1. wurtzite BeO [P63mc], Cl on O's site: DFT-HSE06 closest chlorine–beryllium distance, charge state -1 1.95 Å, off-center distance of the Cl dopant, charge state -1 0.04 Å